Relaxed structures from a DFT study of the reaction AsH2C(CH3)3(g) → AsHC(CH3)3* + H* (dissociative adsorption) at two neighbouring top atoms (bare Si and bare Si) on otherwise H-covered Si(111)

They can include metastable forms and reference structures, such as a clean host or a free molecule. Learned potentials proposed many of the starting structures, and made any amorphous part.

A slab (H16Si72), relaxed in r2SCAN+rVV10 with the first 27 atoms held:
88
Lattice="11.5311 0 0 -5.7655 9.9862 0 0 0 32.5" pbc="T T F"
H 0 0 6
H 3.844 0 6
H 7.687 0 6
H -1.922 3.329 6
H 1.922 3.329 6
H 5.765 3.329 6
H -3.844 6.657 6
H 0 6.657 6
H 3.844 6.657 6
Si 0 0 7.49
Si 3.844 0 7.49
Si 7.687 0 7.49
Si -1.922 3.329 7.49
Si 1.922 3.329 7.49
Si 5.765 3.329 7.49
Si -3.844 6.657 7.49
Si 0 6.657 7.49
Si 3.844 6.657 7.49
Si 0 2.219 8.275
Si 3.844 2.219 8.275
Si 7.687 2.219 8.275
Si -1.922 5.548 8.275
Si 1.922 5.548 8.275
Si 5.766 5.548 8.275
Si -3.844 8.877 8.275
Si 0 8.877 8.275
Si 3.844 8.877 8.275
Si 0 2.22 10.628
Si 3.844 2.219 10.627
Si 7.688 2.216 10.622
Si -1.922 5.548 10.627
Si 1.921 5.547 10.628
Si 5.761 5.541 10.621
Si -3.839 8.883 10.621
Si 0.003 8.878 10.622
Si 3.847 8.875 10.621
Si 1.923 1.117 11.421
Si 5.767 1.109 11.411
Si 9.611 1.107 11.409
Si 0.001 4.437 11.42
Si 3.837 4.434 11.422
Si 7.685 4.435 11.402
Si -1.92 7.77 11.402
Si 1.925 7.767 11.41
Si 5.775 7.762 11.384
Si 5.788 7.753 13.726
Si 1.92 1.121 13.785
Si 5.769 1.108 13.764
Si 9.616 1.103 13.762
Si -0.017 4.448 13.786
Si 3.833 4.435 13.785
Si 7.677 4.434 13.751
Si -1.922 7.778 13.751
Si 1.931 7.765 13.762
Si 9.595 3.323 14.539
Si -3.83 6.65 14.534
Si -0.001 6.673 14.542
Si 3.867 6.662 14.524
Si 1.927 9.983 14.548
Si 5.774 9.964 14.522
Si 3.846 0.003 14.55
Si 1.892 3.346 14.594
Si 5.763 3.326 14.551
Si -1.898 3.308 16.894
Si 5.786 3.321 16.902
Si -3.812 6.639 16.884
Si 0.035 6.646 16.897
Si 3.886 6.657 16.876
Si 5.788 9.946 16.875
Si -1.903 9.973 16.902
Si 1.939 9.976 16.899
Si 1.94 3.324 17.006
Si 0.022 2.169 17.535
Si 1.977 5.558 17.564
Si 3.884 2.196 17.689
Si 7.708 2.207 17.662
Si -1.888 5.53 17.651
Si 5.796 5.541 17.655
Si -3.82 8.854 17.655
Si 0.021 8.864 17.663
Si 3.86 8.866 17.657
H -1.91 5.541 19.146
H 3.912 2.18 19.183
H 7.706 2.21 19.157
H 5.79 5.556 19.15
H -3.838 8.852 19.15
H 0.017 8.867 19.158
H 3.87 8.862 19.151

A slab (H16Si72), relaxed in r2SCAN+rVV10 with the first 27 atoms held:
88
Lattice="11.5311 0 0 -5.7655 9.9862 0 0 0 32.5" pbc="T T F"
H 0 0 6
H 3.844 0 6
H 7.687 0 6
H -1.922 3.329 6
H 1.922 3.329 6
H 5.765 3.329 6
H -3.844 6.657 6
H 0 6.657 6
H 3.844 6.657 6
Si 0 0 7.49
Si 3.844 0 7.49
Si 7.687 0 7.49
Si -1.922 3.329 7.49
Si 1.922 3.329 7.49
Si 5.765 3.329 7.49
Si -3.844 6.657 7.49
Si 0 6.657 7.49
Si 3.844 6.657 7.49
Si 0 2.219 8.275
Si 3.844 2.219 8.275
Si 7.687 2.219 8.275
Si -1.922 5.548 8.275
Si 1.922 5.548 8.275
Si 5.766 5.548 8.275
Si -3.844 8.877 8.275
Si 0 8.877 8.275
Si 3.844 8.877 8.275
Si 0 2.22 10.626
Si 3.844 2.219 10.625
Si 7.688 2.218 10.624
Si -1.921 5.547 10.625
Si 1.921 5.548 10.626
Si 5.765 5.546 10.621
Si -3.843 8.878 10.621
Si 0.001 8.877 10.624
Si 3.844 8.877 10.625
Si 1.922 1.109 11.411
Si 5.766 1.109 11.41
Si 9.61 1.109 11.413
Si 0.001 4.438 11.417
Si 3.844 4.438 11.411
Si 7.687 4.438 11.406
Si -1.921 7.767 11.406
Si 1.923 7.766 11.413
Si 5.768 7.766 11.4
Si 5.771 7.764 13.749
Si 1.922 1.108 13.765
Si 5.767 1.109 13.763
Si 9.612 1.109 13.768
Si 0.001 4.438 13.775
Si 3.845 4.439 13.765
Si 7.686 4.438 13.757
Si -1.923 7.769 13.757
Si 1.924 7.765 13.768
Si 3.845 -0.001 14.548
Si 5.767 3.328 14.547
Si -3.841 6.656 14.542
Si -0.002 6.66 14.55
Si 3.852 6.659 14.544
Si 5.768 9.978 14.545
Si 7.689 -0.001 14.551
Si 1.925 3.327 14.555
Si 9.606 3.329 14.55
Si 1.93 3.324 16.924
Si 5.769 3.327 16.899
Si 9.608 3.328 16.909
Si -3.839 6.655 16.893
Si 0 6.659 16.908
Si 3.855 6.659 16.902
Si -1.919 9.984 16.899
Si 1.925 9.984 16.903
Si 5.769 9.976 16.902
Si 0.001 2.21 17.595
Si 1.93 5.552 17.595
Si 3.855 2.213 17.671
Si 7.688 2.216 17.668
Si -1.921 5.547 17.668
Si 5.774 5.545 17.663
Si -3.837 8.871 17.663
Si 0.003 8.878 17.667
Si 3.846 8.875 17.669
H 3.867 2.206 19.166
H 7.681 2.217 19.163
H 5.779 5.546 19.158
H -1.932 5.554 19.163
H -3.835 8.865 19.159
H -0.001 8.883 19.163
H 3.848 8.874 19.164

A slab (AsC4H27Si72), relaxed in r2SCAN+rVV10 with the first 27 atoms held:
104
Lattice="11.5311 0 0 -5.7655 9.9862 0 0 0 32.5" pbc="T T F"
H 0 0 6
H 3.844 0 6
H 7.687 0 6
H -1.922 3.329 6
H 1.922 3.329 6
H 5.765 3.329 6
H -3.844 6.657 6
H 0 6.657 6
H 3.844 6.657 6
Si 0 0 7.49
Si 3.844 0 7.49
Si 7.687 0 7.49
Si -1.922 3.329 7.49
Si 1.922 3.329 7.49
Si 5.765 3.329 7.49
Si -3.844 6.657 7.49
Si 0 6.657 7.49
Si 3.844 6.657 7.49
Si 0 2.219 8.275
Si 3.844 2.219 8.275
Si 7.687 2.219 8.275
Si -1.922 5.548 8.275
Si 1.922 5.548 8.275
Si 5.766 5.548 8.275
Si -3.844 8.877 8.275
Si 0 8.877 8.275
Si 3.844 8.877 8.275
Si 0.001 2.219 10.625
Si 3.843 2.218 10.625
Si 7.689 2.218 10.624
Si -1.921 5.548 10.622
Si 1.92 5.549 10.623
Si 5.766 5.551 10.624
Si -3.843 8.874 10.625
Si 0.001 8.874 10.624
Si 3.843 8.875 10.626
Si 1.921 1.106 11.41
Si 5.767 1.108 11.407
Si 9.612 1.108 11.414
Si -0.001 4.439 11.409
Si 3.844 4.44 11.401
Si 7.689 4.438 11.406
Si -1.92 7.765 11.411
Si 1.922 7.766 11.415
Si 5.765 7.769 11.418
Si 3.843 4.45 13.748
Si 1.926 1.112 13.764
Si 5.769 1.109 13.758
Si 9.608 1.105 13.771
Si 0.007 4.448 13.761
Si 7.685 4.439 13.759
Si -1.909 7.757 13.764
Si 1.922 7.756 13.768
Si 5.755 7.759 13.776
Si -1.917 3.331 14.538
Si 1.929 3.333 14.537
Si 5.759 3.331 14.533
Si -3.84 6.66 14.539
Si -1.918 9.979 14.533
Si 1.921 9.978 14.549
Si 0.006 6.655 14.582
Si 3.837 6.652 14.581
Si -5.76 9.985 14.554
Si 5.749 3.344 16.882
Si 9.576 3.353 16.9
Si 1.963 3.477 16.885
Si 0.109 6.595 16.938
Si 3.742 6.582 16.937
Si 7.683 6.638 16.888
Si 5.766 9.938 16.923
Si -1.9 9.983 16.879
Si 1.915 9.974 16.903
Si 0.038 2.241 17.471
Si 3.822 2.224 17.623
Si 7.659 2.216 17.639
Si -1.89 5.58 17.649
Si 3.822 8.823 17.649
Si -3.807 8.859 17.642
Si 5.739 5.562 17.653
Si 0.002 8.837 17.654
Si 1.921 5.543 18.047
H 3.848 2.218 19.125
H 7.629 2.253 19.135
H -1.939 5.551 19.15
H -3.783 8.848 19.14
H 3.814 8.835 19.148
H 5.779 5.534 19.152
H -0.005 8.885 19.153
As 0.264 2.584 19.859
H 1.722 2.704 20.197
H -0.204 3.969 20.192
H 9.273 0.913 20.281
H 5.692 9.586 20.341
C 9.563 1.415 21.204
H 9.103 2.405 21.217
C 0.181 0.106 21.272
H 1.269 0.151 21.357
C -0.456 1.486 21.358
H 9.148 0.84 22.037
H 5.57 9.478 22.096
C -0.061 2.199 22.646
H -0.493 3.2 22.708
H 1.023 2.28 22.754
H -0.438 1.62 23.495
